DFT results

Calculations on ordered In₀.₆Ga₀.₄As₀.₈Sb₀.₂ (space group R3m) with r²SCAN yield a unit-cell edge length a of 4.260 Å and a c lattice constant of 52.47 Å.

Calculations on a neutral Rh vacancy (V_Rh) in Rh₃IrCa₂ (space group R-3m) (24-atom cell, from the pure elements) with r²SCAN-L (remark: doubtful: it includes the strain energy of another functional's geometry) yield a ΔE_f of 1.38 eV.

With r²SCAN, we obtain for a neutral Mg-on-Al antisite (Mg_Al) in AlAg₆Mg (space group P4/mmm) (32-atom cell, from the pure elements) a ΔE_f of -0.37 eV.

With SevenNet-l3i5+D3(BJ) (machine-learned potential), we obtain for a sheet of In3GaTe3Se a mixing enthalpy ΔH_mix with respect to In₃GaSe₄ and In₃GaTe₄ in the same 2D structure of 12.71 meV/atom.